According to PBEsol+SOC, Ag3Cd (space group Pm-3m) has a ΔH_f of -0.06 eV/atom. According to HSE06 hybrid DFT, ilmenite-type magnesium metagermanate (space group R-3) (biaxially strained by -3% in the (10-10) plane) has a lowest ω_opt(Γ) (< 0 if imaginary) of 213.9 cm^-1.